First-principles data

| Formula | Symmetry | Case | experiment | Theory | Remark | Result |
|---|---|---|---|---|---|---|
| GaAl7As4Sb4 | No. 160 | neutral Ga-on-Al antisite (site 3 of 7), 48 atoms per supercell | - | M05-2X | - | theoretical widest gap near the Fermi level 3.225 eV; theoretical gap between filled and empty levels 3.225 eV |
| RbAgSiF6 | No. 149 | neutral Si interstitial, 27 atoms per supercell | - | HSEsol | - | theoretical widest gap near the Fermi level 2.094 eV; theoretical gap between filled and empty levels 1.828 eV |
| AgBC4N4 | No. 215 | Te-on-Ag substitution, on 1 of 4 sublattice sites | - | PBEsol | - | theoretical widest gap near the Fermi level 1.995 eV; theoretical gap between filled and empty levels 0.664 eV |
| InGa2B2P5 | R3m | - | - | HISS | - | theoretical widest gap near the Fermi level 1.029 eV; theoretical gap between filled and empty levels 1.029 eV |
| Zn7S4Te3 | No. 160 | Cd-on-Zn substitution (site 7 of 7), on 1 of 21 sublattice sites | - | HISS | - | theoretical widest gap near the Fermi level 1.366 eV; theoretical gap between filled and empty levels 1.366 eV |
| MgCoCrS4 | Imma | neutral Cr-on-Co antisite, 28-atom cell | - | MN15 | - | theoretical widest gap near the Fermi level 2.994 eV; theoretical gap between filled and empty levels 2.994 eV; net spin moment of the cell 15 μB; largest spin moment on one atom 3.218 μB |
| Cs4HF3 | No. 221 | O-on-F substitution, on 1 of 12 sublattice sites | - | HSE06 | - | theoretical widest gap near the Fermi level 2.579 eV; theoretical gap between filled and empty levels 1.288 eV; net spin moment of the cell 1 μB; largest spin moment on one atom 0.957 μB |
| K3Cu3P2 | No. 166 | neutral Cu vacancy, 32 atoms per supercell | - | HSE06 | doubtful: a hybrid seldom loses a moment, so this one has probably kept a false state from its start | theoretical widest gap near the Fermi level 1.395 eV; theoretical gap between filled and empty levels 0.000 eV; net spin moment of the cell 0.000 μB; largest spin moment on one atom 0.000 μB |
| TiSn3S6Se2 | No. 164 | - | - | GW (G0W0 from PBEsol) | - | theoretical widest gap near the Fermi level 1.326 eV; theoretical gap between filled and empty levels 1.326 eV |
| BaSbAsO6 | No. 149 | neutral O vacancy, 27 atoms per supercell | - | DSH | - | theoretical widest gap near the Fermi level 4.920 eV; theoretical gap between filled and empty levels 4.920 eV |
| La3CuSnS7 | No. 173 | - | - | optB88-vdW | - | theoretical widest gap near the Fermi level 1.790 eV; theoretical gap between filled and empty levels 1.790 eV |
| LaAlGeO5 | No. 15 | N-on-O substitution (3-fold site), on 1 of 20 sublattice sites | - | HSE06 | - | theoretical widest gap near the Fermi level 2.883 eV; theoretical gap between filled and empty levels 2.883 eV; net spin moment of the cell 1 μB; largest spin moment on one atom 0.661 μB |
| CdZn2S3 | No. 8 | - | - | r²SCAN | - | theoretical widest gap near the Fermi level 2.139 eV; theoretical gap between filled and empty levels 2.139 eV |
| BeGaAlTe4 | No. 82 | neutral Te vacancy, 35 atoms per supercell | - | r2SCAN-L | - | theoretical widest gap near the Fermi level 1.121 eV; theoretical gap between filled and empty levels 1.121 eV |
| NaTlCdTe2 | C2/m | neutral Li interstitial, 30-atom cell | - | HSE06 | doubtful: the k-mesh, or the interpolation on it, may be too coarse | theoretical widest gap near the Fermi level 1.556 eV |
| SiGe | P21/m | Ga substituting for Si (next to 1 Ge and 3 Si), 1 in 16 | Si0.5Ge0.5 (alloy, amorphous): optical gap 1.45 eV (film, hydrogenated a-Si,Ge:H, about 50 at.% Ge, glow discharge, Tauc plot) | HSE06 | - | theoretical widest gap near the Fermi level 0.931 eV; theoretical gap between filled and empty levels 0.000 eV |